First-principles data

[DD-PBE0 on HSE06 geometries] 4H-silicon carbide, F at the C position paired with vanadium at the Si position, 4H polytype, charge +1, spin 3/2, on the hexagonal site of C and the quasi-cubic site of Si, about C1 symmetry, nucleus: V with 3 C at 2.00 to 2.04 Å and 1 F at 2.05 Å, part of the defect and with the most spin (remark: not checked against measurements; this charge is never the stable one; a state with opposed spins is lower; the ground state is unsure; the sign means little, as η is near 1): ⁵¹V nuclear quadrupole coupling constant (NQCC) = -5.77 MHz
[PBEsol on HSE06 geometries] β-silicon nitride, vanadium at the Si position, charge -1, spin 1, about Cs symmetry, nucleus: V with 4 N at 1.88 to 1.94 Å, part of the defect and with the most spin (remark: not checked against measurements): ⁵¹V nuclear quadrupole coupling constant (NQCC) = 2.38 MHz
[PBEsol on HSE06 geometries] zinc-blende Si0.5Ge0.5, vanadium at an interstitial site, an ordered alloy, charge +2, spin 3/2, about Td symmetry, nucleus: V with 4 Si at 2.51 Å and 6 Ge at 2.81 to 2.82 Å, part of the defect and with the most spin (remark: not checked against measurements): ⁵¹V nuclear quadrupole coupling constant (NQCC) = 0.00 MHz